Simulation summary

crystal  symmetry  theory  remark  result
IrInSe<sub>3</sub>  C2/m  r²SCAN+rVV10 shifted to the HSE06 gap  -  calculated absorption onset relative to the band gap 0.43 eV; lowest photon energy with direct absorption coefficient α<sub>dir</sub> ≥ 10 μm⁻¹ 1.61 eV; optical absorption coefficient for vertical transitions at a wavelength of 589 nm 31 per μm; ideal solar cell efficiency η (thickness L = 0.5 μm, direct absorption) 19.1 %
Cd<sub>2</sub>TeSe  P-4m2  r²SCAN+rVV10 shifted to the HSE06 gap  -  calculated absorption onset relative to the band gap 0.05 eV; lowest photon energy with direct absorption coefficient α<sub>dir</sub> ≥ 10 μm⁻¹ 2.87 eV; optical absorption coefficient for vertical transitions at a wavelength of 589 nm 5.7 per μm; ideal solar cell efficiency η (thickness L = 0.5 μm, direct absorption) 31.4 %
NpCr<sub>3</sub>Na<sub>4</sub>S<sub>8</sub>  R-3m  r²SCAN shifted to the HSE06 gap  -  calculated absorption onset relative to the band gap 0.12 eV; lowest photon energy with direct absorption coefficient α<sub>dir</sub> ≥ 10 μm⁻¹ 1.34 eV; optical absorption coefficient for vertical transitions at a wavelength of 589 nm 35 per μm; ideal solar cell efficiency η (thickness L = 0.5 μm, direct absorption) 28.9 %
MgSn5Te6  C2/m  r²SCAN shifted to the HSE06 gap + spin-orbit coupling  -  calculated absorption onset relative to the band gap 0.01 eV; lowest photon energy with direct absorption coefficient α<sub>dir</sub> ≥ 10 μm⁻¹ 0.84 eV; optical absorption coefficient for vertical transitions at a wavelength of 589 nm 100 per μm; ideal solar cell efficiency η (thickness L = 0.5 μm, direct absorption) 6.0 %
IrNiF<sub>6</sub>  R-3  r²SCAN+U shifted to the HSE06 gap  -  calculated absorption onset relative to the band gap 0.03 eV; lowest photon energy with direct absorption coefficient α<sub>dir</sub> ≥ 10 μm⁻¹ 4.00 eV; optical absorption coefficient for vertical transitions at a wavelength of 589 nm 0.00 per μm; ideal solar cell efficiency η (thickness L = 0.5 μm, direct absorption) 7.9 %
KSb<sub>2</sub>O<sub>4</sub>H<sub>2</sub>Te<sub>2</sub>  R-3  r²SCAN shifted to the HSE06 gap  -  calculated absorption onset relative to the band gap 0.15 eV; lowest photon energy with direct absorption coefficient α<sub>dir</sub> ≥ 10 μm⁻¹ 1.45 eV; optical absorption coefficient for vertical transitions at a wavelength of 589 nm 32 per μm; ideal solar cell efficiency η (thickness L = 0.5 μm, direct absorption) 27.9 %
Cs3NiCl7  P4/mbm  r²SCAN+U+rVV10 shifted to the HSE06 gap  -  calculated absorption onset relative to the band gap 0.05 eV; lowest photon energy with direct absorption coefficient α<sub>dir</sub> ≥ 10 μm⁻¹ 2.56 eV; optical absorption coefficient for vertical transitions at a wavelength of 589 nm 3.9 per μm; ideal solar cell efficiency η (thickness L = 0.5 μm, direct absorption) 24.6 %
FeCo<sub>7</sub>Ca<sub>12</sub>O<sub>24</sub>  P2  r²SCAN+U shifted to the HSE06 gap  -  calculated absorption onset relative to the band gap 0.18 eV; lowest photon energy with direct absorption coefficient α<sub>dir</sub> ≥ 10 μm⁻¹ 3.41 eV; optical absorption coefficient for vertical transitions at a wavelength of 589 nm 0.00 per μm; ideal solar cell efficiency η (thickness L = 0.5 μm, direct absorption) 7.4 %
ScKTeSe  R3m  r²SCAN+rVV10 shifted to the HSE06 gap  -  calculated absorption onset relative to the band gap 0.74 eV; lowest photon energy with direct absorption coefficient α<sub>dir</sub> ≥ 10 μm⁻¹ 2.48 eV; optical absorption coefficient for vertical transitions at a wavelength of 589 nm 0.00 per μm; ideal solar cell efficiency η (thickness L = 0.5 μm, direct absorption) 9.5 %
BiTeBr  P63mc  r²SCAN shifted to the HSE06 gap + spin-orbit coupling  -  calculated absorption onset relative to the band gap 0.06 eV; lowest photon energy with direct absorption coefficient α<sub>dir</sub> ≥ 10 μm⁻¹ 1.53 eV; optical absorption coefficient for vertical transitions at a wavelength of 589 nm 20 per μm; ideal solar cell efficiency η (thickness L = 0.5 μm, direct absorption) 22.6 %
Na<sub>3</sub>ThC<sub>4</sub>O<sub>12</sub>  R32  r²SCAN shifted to the HSE06 gap  -  calculated absorption onset relative to the band gap 0.01 eV; lowest photon energy with direct absorption coefficient α<sub>dir</sub> ≥ 10 μm⁻¹ 2.08 eV; ideal solar cell efficiency η (thickness L = 0.5 μm, direct absorption) 15.9 %
RhMnLa<sub>2</sub>O<sub>6</sub>  C2/m  r²SCAN+U shifted to the HSE06 gap  -  calculated absorption onset relative to the band gap 0.37 eV; lowest photon energy with direct absorption coefficient α<sub>dir</sub> ≥ 10 μm⁻¹ 2.31 eV; optical absorption coefficient for vertical transitions at a wavelength of 589 nm 5.1 per μm; ideal solar cell efficiency η (thickness L = 0.5 μm, direct absorption) 18.0 %
alpha-dibismuth tritelluride  -  r²SCAN+rVV10 shifted to the HSE06 gap  -  calculated absorption onset relative to the band gap 0.24 eV; lowest photon energy with direct absorption coefficient α<sub>dir</sub> ≥ 10 μm⁻¹ 1.40 eV; optical absorption coefficient for vertical transitions at a wavelength of 589 nm 80 per μm; ideal solar cell efficiency η (thickness L = 0.5 μm, direct absorption) 23.9 %
Ta<sub>6</sub>Mg<sub>3</sub>O<sub>11</sub>  P-3m1  r²SCAN shifted to the HSE06 gap  -  calculated absorption onset relative to the band gap 0.37 eV; lowest photon energy with direct absorption coefficient α<sub>dir</sub> ≥ 10 μm⁻¹ 2.75 eV; optical absorption coefficient for vertical transitions at a wavelength of 589 nm 2.4 per μm; ideal solar cell efficiency η (thickness L = 0.5 μm, direct absorption) 18.7 %
ULi<sub>5</sub>S<sub>5</sub>  C2/m  r²SCAN shifted to the HSE06 gap  -  calculated absorption onset relative to the band gap 0.49 eV; lowest photon energy with direct absorption coefficient α<sub>dir</sub> ≥ 10 μm⁻¹ 3.16 eV; optical absorption coefficient for vertical transitions at a wavelength of 589 nm 0.00 per μm; ideal solar cell efficiency η (thickness L = 0.5 μm, direct absorption) 3.5 %
IrSnSrO<sub>6</sub>  P-31c  r²SCAN shifted to the HSE06 gap  -  calculated absorption onset relative to the band gap 0.19 eV; lowest photon energy with direct absorption coefficient α<sub>dir</sub> ≥ 10 μm⁻¹ 2.33 eV; optical absorption coefficient for vertical transitions at a wavelength of 589 nm 2.6 per μm; ideal solar cell efficiency η (thickness L = 0.5 μm, direct absorption) 19.3 %
USr<sub>2</sub>S<sub>4</sub>  Pbam  r²SCAN+rVV10 shifted to the HSE06 gap  -  calculated absorption onset relative to the band gap 0.23 eV; lowest photon energy with direct absorption coefficient α<sub>dir</sub> ≥ 10 μm⁻¹ 3.40 eV; optical absorption coefficient for vertical transitions at a wavelength of 589 nm 0.00 per μm; ideal solar cell efficiency η (thickness L = 0.5 μm, direct absorption) 8.0 %
Cr<sub>2</sub>NiAg<sub>2</sub>S<sub>6</sub>  C2/m  r²SCAN shifted to the HSE06 gap  -  calculated absorption onset relative to the band gap 0.22 eV; lowest photon energy with direct absorption coefficient α<sub>dir</sub> ≥ 10 μm⁻¹ 1.53 eV; optical absorption coefficient for vertical transitions at a wavelength of 589 nm 18 per μm; ideal solar cell efficiency η (thickness L = 0.5 μm, direct absorption) 26.6 %
chalcopyrite zinc tin antimonide  -  r²SCAN+rVV10 shifted to the HSE06 gap  -  calculated absorption onset relative to the band gap 0.09 eV; lowest photon energy with direct absorption coefficient α<sub>dir</sub> ≥ 10 μm⁻¹ 1.62 eV; optical absorption coefficient for vertical transitions at a wavelength of 589 nm 46 per μm; ideal solar cell efficiency η (thickness L = 0.5 μm, direct absorption) 16.7 %
Tl2Sc2ZrSe6  C2/m  r²SCAN+rVV10 shifted to the HSE06 gap  -  calculated absorption onset relative to the band gap 0.84 eV; lowest photon energy with direct absorption coefficient α<sub>dir</sub> ≥ 10 μm⁻¹ 2.49 eV; optical absorption coefficient for vertical transitions at a wavelength of 589 nm 0.38 per μm; ideal solar cell efficiency η (thickness L = 0.5 μm, direct absorption) 10.9 %
Fe<sub>3</sub>Cd<sub>2</sub>O<sub>8</sub>  C2  r²SCAN+U shifted to the HSE06 gap  -  calculated absorption onset relative to the band gap 0.25 eV; lowest photon energy with direct absorption coefficient α<sub>dir</sub> ≥ 10 μm⁻¹ 2.24 eV; optical absorption coefficient for vertical transitions at a wavelength of 589 nm 6.4 per μm; ideal solar cell efficiency η (thickness L = 0.5 μm, direct absorption) 25.1 %
SrMo<sub>2</sub>P<sub>3</sub>O<sub>12</sub>  P-1  r²SCAN+U shifted to the HSE06 gap  -  calculated absorption onset relative to the band gap 0.04 eV; lowest photon energy with direct absorption coefficient α<sub>dir</sub> ≥ 10 μm⁻¹ 3.70 eV; optical absorption coefficient for vertical transitions at a wavelength of 589 nm 0.50 per μm; ideal solar cell efficiency η (thickness L = 0.5 μm, direct absorption) 15.2 %
PuLaKCl<sub>6</sub>  P-31c  r²SCAN+rVV10 shifted to the HSE06 gap  -  calculated absorption onset relative to the band gap 0.00 eV; lowest photon energy with direct absorption coefficient α<sub>dir</sub> ≥ 10 μm⁻¹ 1.65 eV; optical absorption coefficient for vertical transitions at a wavelength of 589 nm 10 per μm; ideal solar cell efficiency η (thickness L = 0.5 μm, direct absorption) 29.6 %
tetragonal Sr2Pb2SmCu3O8  No. 123  r²SCAN shifted to the HSE06 gap  4f levels left out  calculated absorption onset relative to the band gap 0.04 eV; lowest photon energy with direct absorption coefficient α<sub>dir</sub> ≥ 10 μm⁻¹ 2.95 eV; optical absorption coefficient for vertical transitions at a wavelength of 589 nm 0.00 per μm; ideal solar cell efficiency η (thickness L = 0.5 μm, direct absorption) 14.9 %
ThCu<sub>2</sub>Ba<sub>2</sub>Te<sub>5</sub>  C2/m  r²SCAN+rVV10 shifted to the HSE06 gap  -  calculated absorption onset relative to the band gap 0.32 eV; lowest photon energy with direct absorption coefficient α<sub>dir</sub> ≥ 10 μm⁻¹ 2.40 eV; optical absorption coefficient for vertical transitions at a wavelength of 589 nm 4.0 per μm; ideal solar cell efficiency η (thickness L = 0.5 μm, direct absorption) 16.9 %
GaNaK<sub>2</sub>As<sub>2</sub>  Ibam  r²SCAN+rVV10 shifted to the HSE06 gap  -  calculated absorption onset relative to the band gap 0.15 eV; lowest photon energy with direct absorption coefficient α<sub>dir</sub> ≥ 10 μm⁻¹ 2.25 eV; optical absorption coefficient for vertical transitions at a wavelength of 589 nm 3.8 per μm; ideal solar cell efficiency η (thickness L = 0.5 μm, direct absorption) 24.8 %
K3Tl3ZrO8  R-3m  r²SCAN shifted to the HSE06 gap  -  calculated absorption onset relative to the band gap 0.66 eV; lowest photon energy with direct absorption coefficient α<sub>dir</sub> ≥ 10 μm⁻¹ 3.42 eV; optical absorption coefficient for vertical transitions at a wavelength of 589 nm 0.00 per μm; ideal solar cell efficiency η (thickness L = 0.5 μm, direct absorption) 5.8 %
stannite HgCu<sub>2</sub>GeS<sub>4</sub>  I-42m  r²SCAN shifted to the HSE06 gap  -  calculated absorption onset relative to the band gap 0.03 eV; lowest photon energy with direct absorption coefficient α<sub>dir</sub> ≥ 10 μm⁻¹ 2.18 eV; optical absorption coefficient for vertical transitions at a wavelength of 589 nm 9.3 per μm; ideal solar cell efficiency η (thickness L = 0.5 μm, direct absorption) 31.8 %
Rb2TaBr4F2  C2/m  r²SCAN+rVV10 shifted to the HSE06 gap  -  calculated absorption onset relative to the band gap 0.24 eV; lowest photon energy with direct absorption coefficient α<sub>dir</sub> ≥ 10 μm⁻¹ 2.82 eV; optical absorption coefficient for vertical transitions at a wavelength of 589 nm 0.00 per μm; ideal solar cell efficiency η (thickness L = 0.5 μm, direct absorption) 3.8 %
PdKPS<sub>4</sub>  I4/mcm  r²SCAN+rVV10 shifted to the HSE06 gap  -  calculated absorption onset relative to the band gap 0.71 eV; lowest photon energy with direct absorption coefficient α<sub>dir</sub> ≥ 10 μm⁻¹ 3.35 eV; optical absorption coefficient for vertical transitions at a wavelength of 589 nm 0.00 per μm; ideal solar cell efficiency η (thickness L = 0.5 μm, direct absorption) 2.6 %
Pb<sub>2</sub>Rb<sub>2</sub>Te<sub>2</sub>S  C2/m  r²SCAN+rVV10 shifted to the HSE06 gap  -  calculated absorption onset relative to the band gap 0.14 eV; lowest photon energy with direct absorption coefficient α<sub>dir</sub> ≥ 10 μm⁻¹ 2.07 eV; optical absorption coefficient for vertical transitions at a wavelength of 589 nm 15 per μm; ideal solar cell efficiency η (thickness L = 0.5 μm, direct absorption) 26.7 %
AlGaSeS  P3m1  r²SCAN+rVV10 shifted to the HSE06 gap  -  calculated absorption onset relative to the band gap 0.89 eV; lowest photon energy with direct absorption coefficient α<sub>dir</sub> ≥ 10 μm⁻¹ 3.43 eV; optical absorption coefficient for vertical transitions at a wavelength of 589 nm 0.00 per μm; ideal solar cell efficiency η (thickness L = 0.5 μm, direct absorption) 4.6 %